First-principles data

Calculations on MnFeZrGe2 (space group I-4m2) (+1% equibiaxial strain in (110)) with PBEsol yield an a-axis length of 3.750 Å, a lattice constant c of 10.64 Å, a density of 7.708 g/cm3, an average distance from each atom to its closest neighbor of 2.471 Å, a shortest Fe–neighbor distance in the first coordination shell of 2.364 Å and a longest Fe bond length in the first coordination shell of 2.674 Å.